compound & space group & theory & result \\
\hline
trigonal Hf1 Nb1 Te6 Zr1 & P3m1, #156 & rVV10 & density of states within about 0.2 eV of the Fermi level 0.500 states/eV per atom \\
rhombohedral Ag2 Au1 Pt1 & R3m, #160 & DFT-HSE06 & density of states within about 0.2 eV of the Fermi level 0.273 states/eV per atom; mean Fermi velocity 11.57 10⁵ m/s \\